First-principles data

1. the gas-phase dissociative ionization e⁻ + MeSO3H → CH3SO3⁺ (rearranged) + H + 2 e⁻, parent molecule: methanesulfonic acid: PBE0-D3(BJ)//ωB97X-D3(BJ) (remark: not checked against measurements) thermochemical threshold energy at 0 K 13.15 eV
2. gas-phase dissociative ionization e⁻ + BMeCl2 → BCl2 + CH3⁺ + 2 e⁻: B2GP-PLYP-D3(BJ)//ωB97X-D3(BJ) (remark: not checked against measurements) thermochemical threshold energy at 0 K 14.21 eV